Calculated properties

[HSE06 on r2SCAN+rVV10 geometries] tetragonal (P42/nmc) HfO2 with B on 6.25% of the cation sites and compensating vacancies on 1.56% of the O sites, stress-free, one quasi-random Hf30B2O63 cell (remark: the same calculation in r2SCAN+rVV10 missed its lab check; the tetragonal cell is distorted, and is tetragonal only on average): energy relative to the polar orthorhombic Pca2_1 phase = 18.1 meV per formula unit
[RPBE on r2SCAN geometries] TaSi2 (space group P6222), W diffusing by the vacancy mechanism, on the Ta sublattice, in a pair with one Ta vacancy (remark: not checked against measurements; a lower path may be missing; activation energies built on it missed their lab check): migration energy for three-dimensional diffusion = 5.49 eV, highest transition-state energy among the impurity hops, referenced to the ground-state impurity–vacancy complex = 5.49 eV
[B2GP-PLYP-D3(BJ)//ωB97X-D3(BJ)] the gas-phase ion-pair formation e⁻ + TaCl4(OH) → TaCl3(OH)⁺ + Cl⁻ + e⁻ (remark: not checked against measurements): 0 K thermochemical threshold energy = 7.00 eV
[DFT-HSE06] Si-doped tetragonal Hf0.5Zr0.5O2 (P42/nmc) with 9.38% of the cation sites substituted, zero stress, one Zr15Hf14Si3O64 special quasirandom structure (SQS) (remark: not checked against measurements; the tetragonal cell is distorted, and is tetragonal only on average): calculated bandgap energy (counting any defect levels) = 5.88 eV
[rev-vdW-DF2] homoepitaxial Cu adatom layer on Cu(111), surface cell area 0.9 nm² (remark: not checked against measurements): ΔE_f per adsorbate at 1.1 nm^-2 vs. Cu(s), mean = 0.81 eV, ΔE_f per adsorbate at 17.7 nm^-2 vs. Cu(s), mean = -0.01 eV, ΔE_f per adsorbate at 21.1 nm^-2 vs. Cu(s), mean = 0.18 eV
[TASK on r2SCAN geometries] 4H-SiC (P63mc) with In on 2.78% of the C sites (1.3×10²¹ cm⁻³), periodic array of neutral dopants, site beside 4 Si (hexagonal), at the undoped r2SCAN lattice, site symmetry 3m, no spin-orbit coupling (remark: not checked against measurements; another form is close in energy, and other methods may prefer it): In share of the CB edge = 7.5 %, difference in conduction band edge energy between spin channels (minority minus majority) = 0.024 eV
[HSE06 ΔSCF on r2SCAN geometries] monoclinic HfO2 (space group P21/c), complex of an Al substitutional on Hf and an interstitial F atom (Al(Hf)–F(i)), charge -2, on the O site with 3 Hf at 2.04 to 2.14 Å, atom: Al with 5 O at 1.83 to 2.13 Å, part of the defect (remark: such values missed their lab check, which had only other elements): Al 2p core-level binding energy shift relative to substitutional Al on the Hf site in charge state -1 = -0.17 eV
[ωB97M-V//r2SCAN+rVV10] BBr3 on the (101) face of low-cristobalite SiO2 bearing 4.9 single silanol groups per nm², adsorbed as the whole molecule, 0.61 per square nanometre (remark: the same calculation in r2SCAN+rVV10 missed its lab check): adsorption energy (negative if bound) = -0.86 eV
[DD-RSH-CAM] B-Nb2O5 (space group C2/c), interstitial Na (remark: a lower state may be missing; this method missed its lab check): ε(+/0) − E_v = 4.47 eV, E_c − ε(+/0) = 0.50 eV
[ωB97M-V without VV10//ωB97X-D3(BJ)] gaseous Rh(CO)2(NO), name: dicarbonyl(nitrosyl)rhodium: dipole moment μ = 0.34 D
[DFT-r2SCAN] PtAl (space group P213) (remark: not checked against measurements): bulk Sharvin conductance per unit area in the [110] direction at 300 K = 0.196 ×10¹⁵ S/m²
[DFT-HSE06] wurtzite AlN with Be on 4.17% of the cation sites and Hf on 4.17% of the cation sites, stress-free, one quasi-random Al44Be2Hf2N48 cell, single domain (remark: not checked against measurements): stiffness tensor element c11 = 386 GPa, stiffness tensor element c12 = 140 GPa, stiffness tensor element c13 = 116 GPa, stiffness tensor element c33 = 350 GPa, stiffness tensor element c44 = 118 GPa
[rev-vdW-DF2] a single Si adatom on TiN(111), with a full layer of NH in the places of the next N (remark: the same calculation in r2SCAN+rVV10 missed its lab check on barriers; an idealized termination): lowest-barrier direction's hop activation energy = 0.761 eV
[DFT-PBEsol] Ru (space group P63/mmc), Ag impurity on the (0001) surface, unreconstructed, B-type step (close-packed, triangular microfacet) on the vicinal (01-19) surface, mean terrace width 10.5 Å, alternating A and B steps, one Ag per 8.1 Å of step edge (remark: not checked against measurements): step-edge binding energy E_b (most favourable terrace site to most favourable step site, positive for attraction to the step) = 0.31 eV, change in step line energy upon Ag segregation from the terrace to the step edge = -39 meV/Å, log10 enrichment factor of the preferred step site over the preferred terrace site from dilute-limit Boltzmann statistics at 25 °C = 5.3, log10 enrichment factor of the preferred step site over the preferred terrace site from dilute-limit Boltzmann statistics at 200 °C = 3.3, log10 enrichment factor of the preferred step site over the preferred terrace site from dilute-limit Boltzmann statistics at 400 °C = 2.3
[ωB97M-V//ωB97X-D3(BJ)] gas-phase reaction TaBr5 + CH3OH → Ta(CH3O)Br4 + HBr (remark: this method missed its lab check on activation energies): H(TS) − H(separated reactants) at 298 K on the singlet (S = 0) surface = -12.6 kJ mol⁻¹
[optB88-vdW//rev-vdW-DF2] ZnCl2 adsorbed on Ni(111) (remark: the same calculation in rev-vdW-DF2 missed its lab check; some starts fell apart, so it may be short-lived): adsorption energy E_ads (negative = bound) = -1.75 eV, formation energy with Zn(s), HCl(g) and H2(g) as reference states = -2.62 eV